First-principles data

With r2SCAN, we obtain for beta-cristobalite SiO2 in I-42d (+3.6% shear strain between [110] and [001]) an energy relative to the unstrained structure of 1.638 meV atom⁻¹ and a shear stress τ of 0.893 GPa.
With r2SCAN, we obtain for Mg2Si in Fm-3m (+2% biaxial strain in the (111) plane, other dimensions held) an energy relative to the unstrained structure of 7.607 meV atom⁻¹ and an average of the two in-plane principal stresses (tension taken as positive) of 2.756 GPa.
Calculations on ordered W0.5Mo0.5S2 in P-6m2 (-1% uniaxial strain along [11-20]) with BEEF-vdW yield an energy relative to the unstrained structure of 1.305 meV atom⁻¹ and a stress along the uniaxial loading direction (positive for tension) of -2.037 GPa.
Calculations on ordered Mg0.75Zn0.25O in P3m1 (-2% uniaxial strain along [0001]) with PBEsol yield an energy relative to the unstrained structure of 2.413 meV atom⁻¹ and a stress along the uniaxial loading direction (positive for tension) of -2.897 GPa.
With LDA, we obtain for sphalerite-type cadmium selenide (+1.5% biaxial strain in the (111) plane) an energy relative to the unstrained structure of 3.308 meV atom⁻¹ and an average of the two in-plane principal stresses (tension taken as positive) of 1.390 GPa.
Calculations on B4PAs2Sb in R3m (-0.5% biaxial strain in the (11-20) plane) with r2SCAN yield an energy relative to the unstrained structure of 0.781 meV atom⁻¹ and an average of the two in-plane principal stresses (tension taken as positive) of -1.774 GPa.
Calculations on Ti3Mg2 in R-3m (-1.6% biaxial strain in the (0001) plane) with EAM (force field) yield an energy relative to the unstrained structure of 6.971 meV atom⁻¹ and an average of the two in-plane principal stresses (tension taken as positive) of -3.711 GPa.
Calculations on Be3HgTe4 in P-43m (-1.5% biaxial strain in the (110) plane) with PET-OMAD-S (machine-learned potential) yield an energy relative to the unstrained structure of 3.510 meV atom⁻¹ and an average of the two in-plane principal stresses (tension taken as positive) of -1.529 GPa.
With r²SCAN+SOC, we obtain for In2GaAlAs3P in Cm (-1% biaxial strain in the (001) plane) an energy relative to the unstrained structure of 1.908 meV atom⁻¹ and an average of the two in-plane principal stresses (tension taken as positive) of -1.244 GPa.
Calculations on CsAgHfF6 in P312 (+2.25% shear strain between [1-100] and [11-20]) with r2SCAN yield an energy relative to the unstrained structure of 0.098 meV atom⁻¹ and a shear stress τ of 0.069 GPa.
With rVV10, we obtain for In2Ga2STe3 in P3m1 (+1.5% biaxial strain in the (0001) plane) an energy relative to the unstrained structure of 3.043 meV atom⁻¹ and an average of the two in-plane principal stresses (tension taken as positive) of 0.993 GPa.
With r2SCAN, we obtain for Na2LiInBr2Cl4 in P1 (-1.6% uniaxial strain along [100]) an energy relative to the unstrained structure of 0.692 meV atom⁻¹ and a stress along the uniaxial loading direction (positive for tension) of -0.524 GPa.
With r²SCAN+SOC, we obtain for rocksaline MgMoN2 (+2% uniaxial strain along [0001], other dimensions held) an energy relative to the unstrained structure of 6.469 meV atom⁻¹ and a stress along the uniaxial loading direction (positive for tension) of 10.59 GPa.
With vdW-DF-C09, we obtain for AgGaGeSe4 in I-4 (+2.4% uniaxial strain along [100]) an energy relative to the unstrained structure of 1.245 meV atom⁻¹ and a stress along the uniaxial loading direction (positive for tension) of 0.698 GPa.
With PET-OMAD-S (machine-learned potential), we obtain for SrCaAl2Si2O8F2 in C2 (-0.75% biaxial strain in the (010) plane) an energy relative to the unstrained structure of 1.006 meV atom⁻¹ and an average of the two in-plane principal stresses (tension taken as positive) of -1.959 GPa.
Calculations on Pb3SnO6 in R-3 (+2% uniaxial strain along [11-20]) with PBEsol yield an energy relative to the unstrained structure of 2.373 meV atom⁻¹ and a stress along the uniaxial loading direction (positive for tension) of 2.668 GPa.
With r2SCAN, we obtain for rutile germania (+2% biaxial strain in the (110) plane) an energy relative to the unstrained structure of 14.70 meV atom⁻¹ and an average of the two in-plane principal stresses (tension taken as positive) of 12.66 GPa.
With PBEsol, we obtain for CsRb2InBr4 in P2/m (+3.6% uniaxial strain along [010], other dimensions held) an energy relative to the unstrained structure of 3.545 meV atom⁻¹ and a stress along the uniaxial loading direction (positive for tension) of 0.758 GPa.
Calculations on magnesium metasilicate post-perovskite in Cmcm (-1% uniaxial strain along [010]) with r²SCAN+D4 yield an energy relative to the unstrained structure of 1.064 meV atom⁻¹ and a stress along the uniaxial loading direction (positive for tension) of -4.234 GPa.
With CHGNet 0.3.0 (machine-learned potential), we obtain for tungsten diarsenide in C2/m (-1% biaxial strain in the (001) plane) an energy relative to the unstrained structure of 1.240 meV atom⁻¹ and an average of the two in-plane principal stresses (tension taken as positive) of -1.112 GPa.
With r²SCAN+D3(BJ)-ATM, we obtain for In4AsPSb2 in I-4 (+1% uniaxial strain along [001]) an energy relative to the unstrained structure of 0.447 meV atom⁻¹ and a stress along the uniaxial loading direction (positive for tension) of 0.477 GPa.
With r2SCAN, we obtain for SrW2O6 in C2/m (-1% biaxial strain in the (001) plane) an energy relative to the unstrained structure of 2.712 meV atom⁻¹ and an average of the two in-plane principal stresses (tension taken as positive) of -3.068 GPa.
Calculations on Fr2AsCl5 in I4mm (+1.5% biaxial strain in the (001) plane, other dimensions held) with r2SCAN yield an energy relative to the unstrained structure of 1.085 meV atom⁻¹ and an average of the two in-plane principal stresses (tension taken as positive) of 0.306 GPa.
With PBEsol, we obtain for ordered Ge0.6Si0.4 in R-3m (+1.5% biaxial strain in the (0001) plane) an energy relative to the unstrained structure of 5.543 meV atom⁻¹ and an average of the two in-plane principal stresses (tension taken as positive) of 2.670 GPa.